Simulation summary

formula  space group  system  theory  remark  result
Cu3RhH  Imma, #74  -  r²SCAN  -  cell volume per atom 10.3 Å^3/atom
TiFe2Ba3O8  P4/mmm, #123  (110)-oriented surface  r2SCAN+U  may be polar  γ_surf 2.28 J/m^2